Computed values

compound; symmetry; case; theory; remark; result
the reaction RuO3(OH)* + H* → RuO3* + H2O* on Al-terminated RuAl(100); -; -; optB88-vdW//rev-vdW-DF2; "the same calculation in rev-vdW-DF2 missed its lab check; a much lower path may exist; probably too high; only an estimate, as no saddle converged"; ETS − EIS, with the reactants adsorbed separately as the initial state 2.38 eV
perovskite (SrTiO3)_4 containing 1 substitutional Ba at Sr positions; -; (111) film clamped to the lattice of SrRuO3, space group Pm; DFT (PBEsol); "not checked against measurements; for one orientation of the dopants"; "min. optical phonon freq. at Γ (20 atoms/cell, no NAC) 40 cm⁻¹; highest optic-mode wavenumber at the Brillouin-zone centre (cell of 20 atoms, LO–TO splitting omitted) 820 cm⁻¹"
SiHOC(CF3)(CHC(CF3)(O)) on Cu(111); -; -; optB88-vdW//rev-vdW-DF2; the same calculation in rev-vdW-DF2 missed its lab check; formation energy referenced to gas-phase H2O, CH4, SiH4, HF and H2 8.56 eV
non-crystalline In-Ga oxide of metal composition In:Ga = 1:1; -; In atom (bonded to 5 O at 2.09 to 2.17 Å), sample 4, generated by quenching, no defect introduced; r2SCAN meta-GGA; "such values missed their lab check, which had only other elements; a learned potential made the glass"; "QCC C_Q for In-115 254 MHz; EFG asymmetry parameter η 0.13"
silicon-I; -; Sn(Si), neutral, defect concentration 1 × 10²⁰ cm⁻³; PBEsol (partly with r²SCAN force constants) + T-matrix and Boltzmann transport; the same calculation in r2SCAN missed its lab check; "lattice thermal conductivity reduction at 300 K 51 %; additional thermal resistivity at 300 K 8.0 m K/kW"
wurtzite GaN; P63mc; interstitial Fe, charge +3, spin 5/2, about C3v symmetry, nucleus: Ga with 4 N at 1.93 to 2.02 Å, 4.21 Å from the atom with the most spin, mean of 3 alike; HSE06 hybrid DFT; -; "⁶⁹Ga quadrupolar coupling constant CQ 23.2 MHz; EFG asymmetry parameter η 0.13; net spin within the atom's Voronoi cell 0.005 electrons; PAW-sphere p spin population of the atom 0.004 electrons; d contribution to the site's PAW-sphere spin magnetisation 0.001 electrons"
the reaction HF* → F* + H* on Ir(111); -; -; optB88-vdW//rev-vdW-DF2; not checked against measurements; ΔrE for separately adsorbed species -0.11 eV
gas-phase dissociative ionization e⁻ + PtMe2(cod) → PtMe(cod)⁺ + CH3 + 2 e⁻; -; cod: 1,5-cyclooctadiene; B2GP-PLYP-D3(BJ)//ωB97X-D3(BJ); not checked against measurements; 0 K thermochemical threshold energy 8.92 eV
Sn at an W site in a-W2C; -; mean across local environments, one per site; RPBE on r²SCAN geometries; "not checked against measurements; a learned potential made the glass; only 1 site gave a value; sites were chosen for an easy hop of the host's atom"; "barrier to jump into a neighbouring W vacancy 0.68 eV; relative activation energy for vacancy hopping vs W (barrier difference less binding) 0.20 eV"
Mo-Mo contact between bcc (001) faces with interfacial Cl at 6.7 at/nm²; -; sequence from the lowest layer up, close-packed atomic rows parallel to each other; RPBE; "the same calculation in r2SCAN missed its lab check; an idealized interface; the parted faces rebuild"; separation energy per unit area at the weakest plane 1.13 J m⁻²
AlN(10-10), with one OH on each top Al and one H on each top N, after adsorbing 8.6 HF per nm²; -; in-plane supercell area: 0.93 nm2; r²SCAN+rVV10; "a rebuilt layer, which a real surface needn't reach; the starting surface has a lower form"; surface-modification-induced change in vacuum level relative to the electrostatic potential at the slab center -1.82 eV
gas-phase reaction ReO3Et → ReO3H + C2H4; -; -; PBE0-D3(BJ); not checked against measurements; "reaction enthalpy ΔHr at T = 298 K 156.6 kJ/mol; reaction entropy change at 298 K, 1 bar 146 J/(mol K)"
gas-phase reaction Al(CH2CHCH2)(CH3)2 → Al(CH2CHCH)(CH3) + CH4; -; -; r²SCAN+rVV10//PBE0-D3(BJ); the same calculation in ωB97M-V missed its lab check on main-group barriers; single-step activation enthalpy at 298 K 193.0 kJ/mol
initially clean Pt(110) after adsorption of 2.3 Cl atoms per nm²; -; removal of one surface atom as PtCl2(g), in-plane supercell area: 0.87 nm2; r²SCAN+rVV10; "not checked against measurements; an upper bound; its electronic state is in doubt; r2SCAN+rVV10's magnetism here may be an artefact"; E_rem, lowest value among the sites found, any ligands sourced from the surface 5.38 eV
cyclo[CCCH2CH2CHCHCH2CH]* + O* → cyclo[CCCH2CH2CCHCH2CH]* + OH* on Ru(0001); -; -; rev-vdW-DF2; this method missed its lab check; ETS − EIS, with the reactants adsorbed separately as the initial state 1.42 eV
non-crystalline Al2O3 with 7.2 surface OH groups per square nanometer; -; "MoCl5 adsorbed on a full inhibitor layer of hexafluoroacetylacetone (enol) (bound by Hhfac + OH* → C5HO2F6* + H2O; 2.7 per nm²), 1.11 nm² periodic slab model"; optB88-vdW//r²SCAN+rVV10; "not checked against measurements; one patch of a glass that a learned potential made; the slab has a lower form"; molecular E_ads, negative for exothermic adsorption -0.65 eV
a-Si3N4 with 4.3 NH2/nm² and 4.3 NH/nm²; -; etch step (*N)3Si(NH2) + H2O(g) → (*N)3Si(OH) + NH3(g) (H2O replacing NH2), Si center with Si-N distances of 1.73, 1.73, 1.79 and 1.79 Å before reaction, 1.73 Å bond cleaved, 1.16 nm² simulation cell; transition-state theory on rev-vdW-DF2//r²SCAN+rVV10; "r2SCAN+rVV10 missed its lab check on barriers; its edge-sharing tetrahedra may be unusually reactive; one patch of a glass that a learned potential made; one site of one small amorphous model; the surface is metastable, as it has a lower form"; "base-10 logarithm of the reaction rate in s⁻¹ per unoccupied site, starting from the gaseous reactant at 1 Torr and 250 °C -3.8; base-10 logarithm of the reaction rate in s⁻¹ per unoccupied site, starting from the gaseous reactant at 1 Torr and 600 °C -1.6; log10 of the rate constant in s⁻¹ for reaction from the adsorbed state at 25 °C -7.9; log10 of the rate constant in s⁻¹ for reaction from the adsorbed state at 250 °C 0.7; log10 of the rate constant in s⁻¹ for reaction from the adsorbed state at 600 °C 5.2"
bixbyite In2O3; Ia-3; Hf migration by the vacancy mechanism, path: the lowest for long-range travel, on In's site, paired with a vacancy of In, charge -2; HSE06 hybrid DFT; not checked against measurements; "minimum eigenvalue of ΔPij = Pij(saddle) − ⟨Pij(ground state)⟩, averaged over orientations, P being the elastic dipole tensor (positive for expansion) -10.9 eV; middle principal value of the elastic dipole difference between the transition state and the orientational average of the ground state, positive for expansion 2.6 eV; largest eigenvalue of ΔPij = Pij(saddle) − ⟨Pij(ground state)⟩ averaged over orientations (positive for lattice expansion) 5.8 eV"
baddeleyite-type hafnia; -; C(i), μ_tot(q = 0) = 0 μB, μ_tot(q = -1) = 1 μB, q = -1 in a metastable atomic configuration; r2SCAN meta-GGA; "a lower electronic state was found; one charge is never the lowest (negative U); from an extrapolated curve; such values missed their lab check"; "E_rel (q = -1, from the q = 0 geometry) 1.62 eV; S (q = -1, from the q = 0 geometry) 54"
asymmetric 40° grain boundary (8 -5 2)/(1 -3 1) in L10 TiAl; -; -; RPBE; "not checked against measurements; sensitive to the k-points"; grain boundary formation energy 1 J m⁻²
gaseous SbO2⁻; -; singlet, anion of: antimony dioxide; ωB97X-D3(BJ); -; zero point energy (ZPE) 0.119 eV
C segregated to the coincidence interface between Mo(110) and Si-terminated 3C-SiC(111); -; A = 0.84 nm² per solute, coincidence lattice of 6:5 surface meshes, azimuthal rotation 19.5°, SiC strained by 2.3% and 0.2%; r2SCAN meta-GGA; "not checked against measurements; an idealized interface, with no sites tried inside the SiC"; segregation energy at the most stable site, relative to an interstitial site in bulk Mo (negative = favorable segregation) -1.55 eV
wet-chemical step in which aqueous OH⁻ breaks the Si-F bond on post-halogen-etch silicon (modeled as the cluster Si(SiH3)3-F); -; 1 further explicit water, etchant at 1 mol/L, associative path; ωB97M-V/C-PCM//B3LYP-D4; "this method missed its lab check; rough, as its top isn't a saddle; with so few waters the separated reactants lie too high, so the etchant seems too reactive"; "Gibbs free energy of activation ΔG‡ at 25 °C for the greatest climb from the reactants or any previously reached minimum 31.8 kJ/mol; decadic logarithm of the Eyring–Polanyi rate per bond in s⁻¹ at 25 °C with etchant at 1 mol dm⁻³ 7.2"
wurtzite ZnO; P63mc; Sb on Zn's site; HSE06 hybrid DFT; -; "nearest-neighbour Sb–O distance, charge state +3 1.89 angstrom; Δr(Sb) from the lattice site, q = +3 0.03 angstrom; nearest-neighbour Sb–O distance, charge state +2 1.96 angstrom; Δr(Sb) from the lattice site, q = +2 0.01 angstrom; nearest-neighbour Sb–O distance, charge state +1 2.01 angstrom; Δr(Sb) from the lattice site, q = +1 0.30 angstrom"